Relaxed structures from a DFT study of an As dangling bond (backed by one As, one Ga and one In) near the interface of Al2O3 on As-terminated In0.5Ga0.5As(001)

They can include metastable forms and reference structures, such as a clean host or a free molecule. Learned potentials proposed many of the starting structures, and made any amorphous part.

A reaction's end (Al58As56FGa24H5In24O82), relaxed in r2SCAN under constraints:
250
Lattice="11.849 0 0 0 11.7451 0 -0.5169 -0.4714 31.2563" pbc="T T T"
As 7.926 2.167 0.222
As 4.138 4.705 0.198
As 8.299 7.815 0.19
As 1.091 0.875 0.287
H 5.248 5.736 0.346
As 10.682 4.824 0.408
As 0.672 6.494 0.509
As 9.754 9.881 0.475
As 3.782 9.487 0.664
In 6.053 8.784 1.524
In 0.028 2.826 1.625
Ga 2.799 11.523 1.621
Ga 8.589 0.17 1.691
In 5.758 3 1.702
Ga 2.679 5.759 1.904
Ga 9.089 5.973 1.861
In 11.715 8.642 1.898
As 4.198 1.348 3.055
As 10.165 1.438 3.127
As 7.441 4.472 3.116
As 4.292 7.25 3.122
As 7.482 10.225 3.181
As 1.509 4.168 3.334
As 1.492 10.15 3.262
As 10.191 7.311 3.538
In 5.794 -0.059 4.616
Ga 8.758 2.889 4.586
Ga 2.91 8.671 4.642
In 11.686 11.629 4.648
Ga 2.928 2.756 4.712
In 5.765 5.775 4.688
In -0.044 5.691 4.803
Ga 8.761 8.79 4.822
As 1.487 1.319 6.133
As 7.409 1.399 6.087
As 4.23 10.183 6.115
As 4.248 4.245 6.181
As 10.096 4.272 6.17
As 1.552 7.236 6.167
As 7.35 7.266 6.172
As 10.147 10.225 6.231
Ga 8.749 -0.052 7.618
In -0.111 2.8 7.608
Ga 2.862 5.734 7.613
Ga 8.735 5.786 7.613
In -0.091 8.681 7.639
Ga 2.847 11.61 7.612
In 5.834 2.796 7.658
In 5.781 8.733 7.662
As 4.207 1.326 9.104
As 10.125 1.363 9.09
As 1.468 4.296 9.073
As 7.392 4.319 9.108
As 4.194 7.204 9.084
As 10.109 7.232 9.091
As 1.494 10.159 9.109
As 7.399 10.215 9.094
Ga 2.829 2.822 10.535
Ga 8.774 2.844 10.539
In -0.134 -0.118 10.559
In 5.808 -0.114 10.619
In -0.175 5.718 10.557
In 5.755 5.753 10.593
Ga 2.827 8.638 10.559
Ga 8.749 8.732 10.563
As 1.434 1.404 12.001
As 7.412 1.428 12.034
As 1.41 7.188 12.013
As 7.357 7.248 12.015
As 4.231 10.068 12.008
As 10.12 4.229 12.066
As 4.167 4.256 12.065
As 10.129 10.182 12.053
Ga 2.83 -0.145 13.314
Ga 8.693 5.727 13.422
Ga 8.801 -0.008 13.493
Ga 2.707 5.682 13.492
In -0.151 8.661 13.524
In -0.132 2.798 13.617
In 5.824 2.85 13.573
In 5.795 8.648 13.612
As 4.164 1.255 14.806
As 1.462 10.263 14.827
As 4.041 7.123 14.941
As 10.004 7.151 14.893
As 7.453 10.28 14.902
As 7.342 4.432 15.067
As 10.154 1.351 15.158
As 1.418 4.258 15.154
Ga 8.816 8.791 16.339
Ga 2.874 8.861 16.282
In 5.657 -0.198 16.376
Ga 2.799 2.524 16.428
Ga 8.715 2.938 16.48
In 11.545 5.78 16.507
In -0.067 -0.231 16.627
In 5.534 5.72 16.597
As 0.786 7.972 17.511
As 6.607 7.973 17.524
H 8.437 0.335 17.752
As 2.13 0.589 17.814
As 7.329 1.371 17.771
As 4.559 3.517 17.784
As 4.694 9.608 17.872
As 10.676 9.466 17.952
As 9.975 4.497 18.244
H 1.127 7.696 18.962
Al 2.974 3.932 19.452
O 1.367 4.635 19.75
O 6.842 5.873 19.831
O 9.56 11.445 19.761
Al -0.2 3.702 19.862
Al 6.884 7.817 19.926
O -0.039 1.911 19.982
Al 8.6 5.685 19.976
Al 1.544 1.018 20.119
Al 7.43 1.719 20.206
O 6.897 9.582 20.221
O 4.466 0.338 20.322
O 8.74 7.456 20.417
Al 10.367 0.991 20.517
O 9.108 2.286 20.527
O 3.777 5.144 20.576
Al 8.281 10.639 20.558
Al 5.567 10.792 20.61
O 2.705 2.482 20.684
O 6.064 2.776 20.713
Al 4.466 1.948 20.776
O 7.069 0.143 20.948
Al 5.437 5.719 20.886
Al 2.078 5.824 21.046
O 5.409 7.486 21.092
O 1.114 -0.157 21.325
O 2.579 7.502 21.417
O 11.096 3.85 21.571
O 8.705 4.923 21.599
O 0.332 6.374 21.595
Al 9.801 8.218 21.685
O -0.363 8.874 21.891
O 9.072 9.834 21.92
Al 9.305 3.286 22.012
Al 4.094 8.291 22.012
O 4.669 10.012 22.004
O 10.469 0.661 22.289
O 6.211 5.101 22.412
Al 1.026 7.82 22.422
Al 0.592 10.384 22.431
O 4.383 2.635 22.509
Al 6.15 3.3 22.471
O 1.926 4.73 22.494
O 7.759 2.509 22.645
Al 0.126 4.966 22.617
Al 2.661 3.163 22.722
Al 7.904 5.861 22.923
O 9.246 7.133 23.01
O 1.861 9.357 23.081
O 1.187 2.38 23.302
Al 9.685 10.789 23.279
Al 11.37 1.759 23.36
Al 4.737 10.948 23.573
O 10.067 2.931 23.654
O 4.055 7.69 23.713
O 5.848 0.716 23.766
O 11.357 10.707 23.899
O 8.418 -0.015 24.037
Al 7.435 1.453 24.037
O 3.484 0.493 24.1
O 1.201 7.21 24.106
O 7.053 6.996 24.248
O 6.095 3.124 24.323
O 11.381 5.118 24.301
Al 4.588 1.919 24.425
O 8.299 4.806 24.373
O 6.064 9.958 24.355
O 3.176 3.286 24.595
Al 8.759 7.677 24.65
Al 2.527 8.513 24.584
O 8.98 9.402 24.564
Al 5.349 7.155 24.772
O 3.696 9.945 24.849
Al 9.926 4.203 24.89
Al 7.63 10.417 24.977
O -0.078 1.374 25.05
Al 6.659 4.622 25.091
Al 1.466 2.389 25.188
O 5.085 5.447 25.249
Al 0.815 5.933 25.329
Al -0.21 -0.308 25.509
Al 2.951 -0.306 25.657
O 7.851 1.623 25.84
Al 3.584 4.588 25.789
O 2.496 5.902 25.938
O 9.506 6.94 26
Al 5.225 9.827 25.986
O 1.309 10.748 25.998
O 2.405 1.314 26.25
O 0.949 3.759 26.175
O 4.883 1.978 26.253
O 5.262 8.06 26.292
O 2.178 8.433 26.344
O 9.832 3.379 26.443
O 10.294 -0.017 26.613
O 6.97 10.246 26.596
Al 9.469 1.572 26.691
Al 6.503 2.333 26.745
O 6.799 4.093 26.742
O 0.291 6.629 26.887
O 4.335 11.124 26.862
Al 10.617 7.495 27.206
O 11.123 9.19 27.301
O 3.452 3.844 27.44
Al 1.091 9.561 27.379
Al 3.438 2.031 27.509
Al 2.119 6.967 27.461
Al 1.061 3.668 27.937
Al 5.174 7.601 28.023
Al 9.648 3.713 28.269
Al 6.734 4.85 28.334
O 3.801 6.519 28.255
Al 7.534 10.06 28.265
Al 10.495 10.629 28.271
O 6.787 2.045 28.424
O 9.282 1.977 28.432
O 6.574 6.588 28.399
O 8.322 8.54 28.412
O 0.389 11.067 28.459
O 1.761 2.119 28.558
O 11.311 4.106 28.647
Al 4.657 11.243 28.629
O 8.832 11.221 28.584
O 8.444 4.934 28.742
O 1.654 5.269 28.706
O 1.738 8.412 28.692
O 4.662 9.142 28.724
O 10.331 6.77 28.823
O 4.347 1.358 28.908
Al 3.576 4.884 28.961
Al 8.423 6.897 29.026
O 6.401 11.203 29.053
Al 7.886 0.852 29.198
O 5.374 4.128 29.192
O 2.904 11.009 29.152
Al 1.498 0.452 29.315
Al -0.123 5.706 29.358
Al 3.06 9.254 29.583
Al 5.565 2.385 29.693
H 0.266 8.751 30.183
O 10.361 9.907 30.152
H 11.002 10.496 30.649
F 0.662 8.958 31.006

A reaction's end (Al58As56FGa24H5In24O82), relaxed in r2SCAN:
250
Lattice="11.849 0 0 0 11.7451 0 -0.5169 -0.4714 31.2563" pbc="T T T"
H 4.837 11.121 0.068
As 0.943 0.745 0.239
As 7.992 2.127 0.215
As 4.131 4.7 0.203
As 8.145 7.753 0.245
As 10.668 4.834 0.402
H 5.231 5.734 0.395
As 0.669 6.518 0.485
As 3.467 9.354 0.642
As 9.655 9.695 0.692
In -0.006 2.771 1.563
In 5.796 8.656 1.581
Ga 2.617 11.471 1.647
Ga 8.573 0.095 1.712
In 5.734 2.946 1.671
Ga 2.62 5.709 1.894
Ga 9.024 5.927 1.856
In 11.711 8.561 1.985
As 4.144 1.289 3.017
As 10.128 1.406 3.125
As 7.402 4.408 3.112
As 7.338 10.158 3.147
As 4.191 7.164 3.198
As 1.449 4.109 3.312
As 1.414 10.121 3.351
As 10.134 7.229 3.562
Ga 8.712 2.835 4.588
In 5.728 11.65 4.617
Ga 2.888 2.71 4.682
In 5.742 5.702 4.704
Ga 2.848 8.635 4.704
In 11.605 11.622 4.696
In 11.755 5.613 4.812
Ga 8.679 8.738 4.788
As 1.453 1.293 6.137
As 7.353 1.357 6.086
As 4.184 10.153 6.139
As 4.193 4.194 6.177
As 10.044 4.213 6.184
As 1.482 7.18 6.182
As 7.301 7.223 6.175
As 10.058 10.175 6.219
Ga 8.691 -0.092 7.619
In 11.702 2.762 7.621
Ga 2.818 5.692 7.617
Ga 8.694 5.747 7.615
In 11.691 8.65 7.633
Ga 2.799 11.58 7.624
In 5.789 2.76 7.659
In 5.741 8.696 7.669
As 4.166 1.294 9.11
As 10.082 1.32 9.085
As 1.43 4.263 9.081
As 7.349 4.285 9.106
As 4.151 7.168 9.081
As 10.061 7.198 9.095
As 1.44 10.124 9.101
As 7.354 10.181 9.102
Ga 2.797 2.795 10.539
Ga 8.741 2.814 10.53
In -0.171 -0.146 10.56
In 5.771 -0.14 10.624
In 5.721 5.727 10.592
In 11.641 5.696 10.557
Ga 2.786 8.61 10.551
Ga 8.711 8.703 10.568
As 1.401 1.377 11.998
As 7.384 1.405 12.028
As 1.378 7.164 12.01
As 7.322 7.223 12.015
As 4.193 10.041 12.001
As 4.139 4.23 12.064
As 10.089 4.201 12.057
As 10.094 10.156 12.05
Ga 2.804 -0.164 13.31
Ga 8.671 5.705 13.412
Ga 8.775 -0.024 13.488
Ga 2.684 5.662 13.487
In -0.176 8.645 13.517
In -0.155 2.781 13.612
In 5.808 2.836 13.569
In 5.765 8.634 13.609
As 4.148 1.24 14.792
As 1.434 10.247 14.82
As 4.016 7.106 14.933
As 9.979 7.135 14.879
As 7.426 10.271 14.896
As 1.397 4.244 15.144
As 7.329 4.418 15.062
As 10.134 1.335 15.153
Ga 8.791 8.777 16.321
Ga 2.859 8.854 16.268
In 5.632 -0.206 16.377
Ga 2.791 2.518 16.413
Ga 8.703 2.926 16.476
In 11.533 5.779 16.491
In -0.083 -0.239 16.623
In 5.525 5.718 16.585
As 0.766 7.968 17.503
As 6.589 7.973 17.511
H 8.423 0.326 17.745
As 2.127 0.578 17.787
As 7.317 1.365 17.774
As 4.561 3.516 17.757
As 10.651 9.457 17.933
As 4.667 9.595 17.859
As 9.982 4.509 18.242
H 1.094 7.68 18.955
Al 3.004 3.962 19.437
O 9.609 -0.236 19.736
O 1.401 4.675 19.745
O 6.871 5.909 19.823
Al -0.169 3.754 19.857
Al 6.915 7.857 19.91
O -0.004 1.968 19.96
Al 8.627 5.718 19.967
Al 1.572 1.064 20.079
Al 7.461 1.755 20.205
O 6.937 9.63 20.189
O 4.531 0.362 20.308
O 8.774 7.494 20.391
Al 10.403 1.057 20.499
O 9.134 2.341 20.52
Al 8.337 10.678 20.517
O 2.742 2.504 20.631
O 3.815 5.176 20.554
Al 5.635 10.839 20.65
O 6.089 2.806 20.707
Al 4.492 1.973 20.761
Al 5.468 5.762 20.876
O 7.136 0.177 20.966
Al 2.126 5.855 21.038
O 5.451 7.53 21.09
O 1.153 -0.112 21.284
O 2.636 7.529 21.416
O 11.138 3.883 21.578
O 8.731 4.965 21.594
O 0.385 6.407 21.596
Al 9.855 8.25 21.651
O -0.298 8.907 21.852
O 9.138 9.875 21.872
Al 9.332 3.334 22.012
Al 4.141 8.331 22.022
O 4.729 10.05 22.025
O 10.505 0.742 22.276
O 6.231 5.141 22.401
Al 1.085 7.863 22.402
Al 0.665 10.416 22.38
O 4.401 2.66 22.495
Al 6.17 3.339 22.461
O 1.978 4.768 22.493
O 7.788 2.559 22.638
Al 0.177 5.002 22.618
Al 2.706 3.209 22.76
Al 7.917 5.909 22.912
O 9.288 7.165 22.974
O 1.943 9.407 23.046
Al 9.747 10.848 23.22
Al 11.405 1.842 23.348
O 1.235 2.419 23.313
Al 4.784 10.977 23.6
O 5.889 0.749 23.744
O 10.097 3.007 23.667
O 4.105 7.735 23.728
O 11.423 10.744 23.826
O 8.472 0.024 23.993
Al 7.473 1.481 24.007
O 3.534 0.514 24.141
O 1.235 7.3 24.098
O 7.094 7.076 24.221
O 6.104 3.162 24.306
O 11.441 5.173 24.303
Al 4.634 1.941 24.436
O 8.304 4.859 24.37
O 6.122 10 24.371
O 9.064 9.44 24.511
O 3.22 3.307 24.613
Al 8.817 7.718 24.611
Al 2.586 8.577 24.581
Al 5.404 7.214 24.797
Al 9.951 4.308 24.891
O 3.77 9.977 24.886
Al 7.711 10.444 24.932
O -0.051 1.407 25.033
Al 6.674 4.636 25.1
Al 1.516 2.393 25.214
O 5.119 5.5 25.263
Al 0.823 6.061 25.317
Al -0.13 -0.29 25.419
Al 3.036 -0.296 25.721
O 7.897 1.667 25.8
Al 3.613 4.622 25.803
O 2.486 5.903 25.933
O 9.589 6.941 25.927
Al 5.329 9.877 26.031
O 1.361 10.747 25.958
O 0.973 3.704 26.228
O 2.45 1.313 26.285
O 4.939 1.973 26.255
O 5.339 8.107 26.336
O 2.234 8.438 26.336
O 9.859 3.455 26.43
O 10.307 0.011 26.481
Al 9.538 1.651 26.582
O 7.125 10.27 26.566
O 6.814 4.098 26.745
Al 6.555 2.33 26.759
O 0.301 6.676 26.904
O 4.42 11.113 26.953
Al 10.595 7.532 27.217
O 11.15 9.226 27.233
O 3.509 3.854 27.442
Al 1.136 9.557 27.358
Al 3.498 2.035 27.53
Al 2.143 6.973 27.467
Al 1.088 3.651 27.971
Al 10.601 10.767 28.003
Al 5.207 7.618 28.064
O 3.831 6.521 28.244
Al 7.713 10.028 28.217
O 9.369 1.936 28.347
Al 9.684 3.709 28.272
Al 6.755 4.843 28.345
O 8.378 8.451 28.292
O 6.89 2.067 28.435
O 6.587 6.576 28.443
O 0.419 11.114 28.383
O 1.818 2.124 28.607
O 11.34 4.106 28.675
O 1.683 5.277 28.702
O 1.734 8.4 28.669
O 9.045 11.128 28.7
O 8.463 4.909 28.754
O 10.332 6.743 28.805
O 4.689 9.127 28.831
Al 4.738 11.235 28.806
O 4.426 1.378 28.904
O 6.6 11.216 28.936
Al 3.611 4.888 28.963
Al 8.446 6.87 29.058
O 2.879 10.994 29.109
Al 7.993 0.808 29.158
O 5.409 4.122 29.218
Al 1.516 0.446 29.322
Al -0.088 5.741 29.318
Al 3.019 9.247 29.558
Al 5.646 2.383 29.691
F 10.04 9.296 30.39
O 4.867 -0.455 30.793
H 5.786 11.245 31.1

A reaction's end (Al58As56FGa24H5In24O82), relaxed in r2SCAN:
250
Lattice="11.849 0 0 0 11.7451 0 -0.5169 -0.4714 31.2563" pbc="T T T"
As 7.945 2.353 0.05
As 4.216 4.59 0.161
As 1.066 0.667 0.267
As 10.573 4.68 0.349
As 0.742 6.198 0.256
As 8.18 7.531 0.375
H 5.302 5.615 0.455
As 3.597 9.532 0.645
In 1.034 8.628 1.173
As 10.027 8.852 1.438
In 11.789 2.636 1.502
In 5.837 2.723 1.549
In 5.808 8.419 1.622
Ga 2.624 5.485 1.793
Ga 2.714 11.569 1.807
Ga 8.91 5.637 1.877
Ga 9.017 10.95 2.497
As 4.175 1.345 3.108
As 10.077 1.284 3.164
As 7.311 4.229 3.171
As 4.1 7.034 3.182
As 1.364 4.023 3.281
As 1.401 10.071 3.348
As 9.973 7.313 3.376
As 7.05 9.95 3.42
Ga 8.653 2.746 4.64
In 11.767 5.742 4.643
Ga 2.816 2.701 4.717
In 5.68 5.602 4.704
Ga 2.835 8.6 4.699
In 5.622 -0.07 4.763
In 11.594 11.54 4.751
Ga 8.523 8.586 4.904
As 10.046 4.284 6.059
As 1.421 1.237 6.169
As 7.338 1.305 6.173
As 4.134 4.146 6.22
As 1.46 7.161 6.184
As 4.116 10.1 6.207
As 9.995 10.074 6.226
As 7.203 7.079 6.268
In 11.654 2.795 7.555
Ga 2.767 5.652 7.641
Ga 8.673 5.662 7.646
In 5.745 2.721 7.705
In 11.651 8.598 7.654
In 5.697 8.654 7.718
Ga 2.74 11.525 7.686
Ga 8.681 11.581 7.661
As 4.129 1.242 9.144
As 10.07 1.32 9.057
As 1.385 4.218 9.093
As 7.324 4.23 9.142
As 4.098 7.127 9.111
As 10.028 7.139 9.114
As 1.381 10.071 9.143
As 7.328 10.129 9.136
In 11.641 -0.15 10.567
Ga 2.764 2.757 10.558
Ga 8.718 2.761 10.552
In 5.693 5.696 10.61
In 11.611 5.652 10.585
Ga 2.745 8.57 10.59
Ga 8.687 8.653 10.594
In 5.747 11.563 10.656
As 1.376 1.343 12.02
As 1.346 7.12 12.04
As 7.294 7.184 12.039
As 4.164 10 12.026
As 7.363 1.363 12.051
As 4.114 4.192 12.075
As 10.064 4.154 12.079
As 10.067 10.135 12.053
Ga 2.785 -0.194 13.334
Ga 8.648 5.665 13.431
Ga 8.757 -0.059 13.511
Ga 2.667 5.622 13.509
In -0.202 8.629 13.528
In -0.172 2.748 13.639
In 5.789 2.806 13.587
In 5.744 8.602 13.637
As 4.135 1.212 14.814
As 1.411 10.222 14.836
As 9.957 7.111 14.88
As 7.405 10.245 14.914
As 3.997 7.067 14.953
As 7.312 4.384 15.082
As 10.119 1.299 15.174
As 1.387 4.208 15.166
Ga 8.772 8.747 16.331
Ga 2.842 8.827 16.275
In 5.625 -0.223 16.408
Ga 2.781 2.48 16.446
Ga 8.696 2.896 16.497
In 11.52 5.758 16.486
In 5.516 5.69 16.61
In -0.093 11.48 16.655
As 0.749 7.941 17.508
As 6.568 7.958 17.519
H 8.428 0.297 17.766
As 2.121 0.544 17.819
As 7.324 1.337 17.809
As 4.556 3.489 17.784
As 10.633 9.425 17.941
As 4.637 9.572 17.864
As 9.985 4.491 18.237
H 1.071 7.648 18.959
Al 3.01 3.997 19.455
O 9.644 -0.256 19.75
O 1.408 4.707 19.758
O 6.866 5.933 19.829
Al -0.159 3.775 19.879
Al 8.624 5.728 19.933
Al 6.912 7.881 19.916
O 0.018 1.988 19.978
Al 1.59 1.087 20.11
Al 7.507 1.765 20.242
O 6.948 9.66 20.174
O 4.58 0.403 20.302
O 8.776 7.501 20.379
Al 10.443 1.035 20.52
O 9.185 2.33 20.533
O 3.827 5.22 20.548
Al 8.361 10.685 20.539
O 2.767 2.531 20.642
Al 4.534 2.02 20.744
O 6.145 2.831 20.717
Al 5.672 10.879 20.676
Al 5.474 5.795 20.895
O 7.178 0.191 21.006
Al 2.127 5.898 21.049
O 5.453 7.564 21.111
O 1.144 -0.081 21.311
O 2.617 7.576 21.407
O 8.764 4.952 21.539
O 11.166 3.927 21.589
O 0.391 6.414 21.655
Al 9.839 8.252 21.651
O -0.323 8.92 21.839
O 9.107 9.86 21.908
Al 9.389 3.339 22.018
Al 4.119 8.385 22.015
O 4.763 10.09 22.038
O 10.533 0.698 22.285
O 6.278 5.162 22.401
Al 1.062 7.896 22.419
Al 0.615 10.443 22.395
O 4.441 2.714 22.482
Al 6.22 3.348 22.481
O 2.046 4.832 22.507
O 7.839 2.564 22.647
Al 2.736 3.249 22.738
Al 0.24 4.986 22.68
Al 7.98 5.864 22.862
O 9.208 7.196 22.978
O 1.933 9.452 23.015
O 1.227 2.523 23.247
Al 11.459 1.806 23.319
Al 9.715 10.759 23.302
Al 4.829 11.035 23.604
O 5.932 0.822 23.72
O 10.169 2.982 23.66
O 4.058 7.786 23.712
O 11.385 10.668 23.875
Al 7.551 1.468 24.008
O 8.493 -0.015 24.083
O 3.571 0.572 24.107
O 1.135 7.429 24.158
O 6.138 3.267 24.323
O 8.394 4.851 24.303
Al 4.668 2.01 24.409
O -0.384 5.207 24.357
O 7.047 6.894 24.387
O 6.148 10.074 24.42
O 3.211 3.316 24.585
Al 2.541 8.672 24.58
O 9.006 9.386 24.57
Al 8.8 7.657 24.665
Al 5.301 7.219 24.802
O 0.104 1.314 24.928
Al 9.995 4.271 24.886
O 3.783 10.019 24.855
Al 6.673 4.869 24.989
Al 7.722 10.438 25.078
Al 1.549 2.385 25.186
O 4.991 5.523 25.204
Al 0.698 6.24 25.419
Al -0.118 -0.323 25.46
Al 3.04 -0.243 25.661
O 7.949 1.736 25.772
Al 3.514 4.663 25.757
O 2.378 5.94 25.941
O 1.421 10.73 25.888
O 9.698 6.982 25.951
Al 5.313 9.886 26.036
O 4.973 2.03 26.211
O 0.995 3.64 26.243
O 2.492 1.334 26.291
O 5.275 8.12 26.317
O 2.248 8.453 26.337
O 9.883 3.469 26.437
O 10.436 0.131 26.561
Al 6.588 2.542 26.584
O 6.848 4.315 26.64
Al 9.546 1.67 26.67
O 7.066 10.173 26.685
O 4.402 11.166 26.893
O 0.282 6.729 27.151
O 11.206 9.355 27.175
Al 1.166 9.607 27.344
O 3.544 3.902 27.387
Al 10.329 7.818 27.372
Al 3.558 2.107 27.482
Al 2.219 7.031 27.483
Al 1.133 3.648 27.972
Al 5.236 7.676 28.05
O 3.883 6.573 28.228
O 8.643 8.473 28.157
Al 10.679 10.808 28.216
O 6.908 2.223 28.251
Al 9.716 3.797 28.268
Al 6.798 4.981 28.263
O 0.606 11.187 28.335
O 8.958 -0.404 28.447
O 9.392 2.058 28.419
Al 7.732 10.054 28.378
O 6.667 6.73 28.456
Al 4.792 -0.321 28.626
O 1.896 2.17 28.643
O -0.466 4.201 28.597
O 8.493 5.012 28.713
O 1.791 5.284 28.653
O 1.861 8.518 28.686
O 4.787 9.186 28.821
O 6.526 -0.394 28.949
O 4.503 1.5 28.874
Al 3.657 4.922 28.913
Al 0.007 5.901 28.931
O 10.33 6.841 28.904
Al 7.943 0.959 29.049
O 5.441 4.281 29.127
Al 8.492 6.911 29.103
Al 1.634 0.501 29.338
O 3.098 11.137 29.268
Al 5.76 2.554 29.596
Al 3.155 9.366 29.558
F 10.561 9.925 29.738
O 8.057 9.804 30.345
H 9.055 9.873 30.321
H 7.71 10.604 30.777
